1. Si vacancy near the interface of SiO2 on Si(001) under 1.5% biaxial tension, d = 7.6 Å into Si from interface 1, 4 bonded Si neighbours: HSE (remark: one site in one model; this method missed its lab check) (+1/0) charge transition level above the Si VBM 0.09 eV, energy from the +1/0 defect level up to the conduction band minimum of silicon 0.79 eV, ε(+1/0) − E_VBM, a-SiO₂ 3.59 eV, (+1/0) charge transition level below the CBM of amorphous SiO₂ 3.89 eV, (0/-1) charge transition level above the Si VBM 0.55 eV, energy from the 0/-1 defect level up to the conduction band minimum of silicon 0.33 eV
2. O vacancy near the Al₂O₃-on-Si(001) interface after F addition to the defect, 0.2 Å into the amorphous Al2O3 from interface 1, the upper (001) face of Si against Al2O3: TASK (remark: one site in one model; one charge is only metastable; the same calculation in HSE06 missed its lab check) (+1/0) charge transition level above the Si VBM 1.09 eV
3. N_2O≡Si dangling bond near the Si(001)/Si₂N₂O interface, at a depth of 3.4 Å in amorphous Si₂N₂O from interface 2: r²SCAN (remark: one site in one model; one charge is only metastable; the same calculation in HSE06 missed its lab check) (+1/0) charge transition level above the Si VBM 1.35 eV, (+1/-1) charge transition level above the Si VBM 1.27 eV, (0/-1) charge transition level above the Si VBM 1.18 eV
4. a Si dangling bond (backed by three Si) near the interface of Al2O3/SiO2 on Si(001), 0.5 Å into the Si from interface 1, the upper (001) face of Si against SiO2: r²SCAN (remark: one site in one model; the same calculation in HSE06 failed its lab check) (0/-1) charge transition level above the Si VBM 0.55 eV
5. Si₄O₅N₂/Si(001), Si dangling bond (backed by three Si, a model of the Pb1 centre) with N in place of the Si near the interface, 1.1 Å from interface 2 on the Si side: r²SCAN (remark: one site in one model; one charge is only metastable; the same calculation in HSE06 missed its lab check) (+1/0) charge transition level above the Si VBM -1.47 eV
6. interstitial H near the interface of Hf0.5Zr0.5O2/SiO2 on Si(001), 1.4 Å into the amorphous Hf0.5Zr0.5O2 from interface 3, the second interface of SiO2 with Hf0.5Zr0.5O2, bonded to 1 O at charge +1, bonded to 2 Hf + 1 Zr at charge -1: HSE (remark: one site in one model; includes a wider rearrangement of the stack; its depth differs with its charge; this method missed its lab check) (+1/-1) charge transition level above the Si VBM 0.58 eV, energy from the +1/-1 defect level up to the conduction band minimum of silicon 0.54 eV, ε(+1/-1) − E_VBM, a-Hf₀.₅Zr₀.₅O₂ 3.85 eV, (+1/-1) charge transition level below the CBM of amorphous Hf₀.₅Zr₀.₅O₂ 1.46 eV, ε(+1/-1) − E_VBM, a-SiO₂ 4.44 eV, (+1/-1) charge transition level below the CBM of amorphous SiO₂ 3.03 eV
7. threefold-coordinated Si atom with one dangling bond and three Si neighbours, near the interface between HfO₂ and Si(001), at a depth of 0.7 Å in Si, measured from interface 2 between its lower (001) face and HfO₂: HSE (remark: one site in one model; this method failed its lab check) (0/-1) charge transition level above the Si VBM 0.05 eV
8. nitrogen vacancy near the interface of silicon (001) with Si₃N₄, z = 1.6 Å into a-Si₃N₄ (z = 0 at interface 2), bonding neighbors: 3 Si: HISS (remark: one site in one model; one charge is only metastable; the glass itself may hold the carrier; the same calculation in HSE06 missed its lab check) (+1/0) charge transition level above the Si VBM 2.33 eV, (+1/-1) charge transition level above the Si VBM 2.24 eV, (0/-1) charge transition level above the Si VBM 2.16 eV
9. near-interface Si DB (back bonds to 2 Si + 1 O) in HfO₂/SiO₂/Si(001) model 2, at a depth of 0.6 Å in Si, measured from interface 4 between its lower (001) face and SiO₂: HISS (remark: one site in one model; one charge is only metastable; the same calculation in HSE06 failed its lab check) (0/-1) charge transition level above the Si VBM 1.49 eV
10. Si dangling bond with two Si and one O back bonds near the interface of Si(001) with a ZrO₂/SiO₂ stack, distance from interface 1 0.6 Å, within Si, upper (001) face adjoining SiO₂: HISS (remark: one site in one model; one charge is only metastable; the same calculation in HSE06 failed its lab check) (0/-1) charge transition level above the Si VBM 1.69 eV